Within r2SCAN+rVV10//rev-vdW-DF2, Cl loss from SiCl₃F* to give SiCl₂F* and Cl* on the Si-terminated (210) facet of HfSi (axis convention b < c < a) (remark: not checked against measurements) is found to have a reaction energy at infinite separation of the adsorbed species of -2.03 eV.